Computed values

sulvanite copper tantalum sulfide | LDA | effective mass of electrons 1.19 m₀
Al1 Ga1 N1 P1 (space group Pmc2₁, #26) | LDA | effective mass of electrons 0.20 m₀
wurtzite magnesium telluride (space group P6₃mc, #186) | LDA | effective mass of electrons 0.16 m₀
SnSiO4 (space group C2221), -1% biaxial strain in the (001) plane | PBEsol | effective mass of electrons 0.52 m₀
α-lead(II) oxide (space group P4/nmm, #129), +0.75% equibiaxial strain in (001) | vdW-DF-cx | effective mass of electrons 0.32 m₀
K2HF (space group P4/mmm), +3% biaxial strain in the (110) plane, other dimensions held | r2SCAN | effective mass of electrons 0.74 m₀
Ba1 Ga2 O6 Zr1 (space group P4/mmm, #123) | rSCAN | effective mass of electrons 0.68 m₀
Al1 Ga1 O3 (space group R3m, #160) | WC | effective mass of electrons 0.29 m₀